ordered CsNa0.5Li0.5Te [P-4m2, no. 115] by r²SCAN → Hill-averaged shear modulus GH 7.85 GPa, VRH-averaged elastic modulus E 20.39 GPa, single-crystal elastic constant C11 29.84 GPa, single-crystal elastic constant C12 8.75 GPa, single-crystal elastic constant C13 12.32 GPa, single-crystal elastic constant C33 25.15 GPa
W3FeS4 [P-1, no. 2] by MACE-MPA-0 (machine-learned potential) → Hill-averaged shear modulus GH 45.81 GPa, VRH-averaged elastic modulus E 120.1 GPa, maximum phonon frequency at Γ (simulation cell) 372.5 cm^-1, Poisson's ratio (Voigt–Reuss–Hill average) 0.311, vL (polycrystal) 4.261 km/s, polycrystalline transverse sound velocity 2.231 km/s